{"compound": "isolated slab with 8 metal-atom layers built from bulk ferroelectric Pca21 Hf₀.₅Zr₀.₅O₂ in the (101) orientation", "system": "polar axis [001], Hf planes alternating with Zr planes, NH-for-O substitution at a coverage of 3 per 37 Å² on each surface", "method": "HSE06 on r2SCAN+rVV10 geometries", "remark": "not checked against measurements; it may have no barrier to the lower form; sensitive to the arrangement of H; only metastable; the k-mesh can miss a band edge", "ionization energy I at the face with positive polarization charge [eV]": 4.19, "P+ surface electron affinity [eV]": 0.87, "theoretical bandgap (counting any surface states) [eV]": 3.32}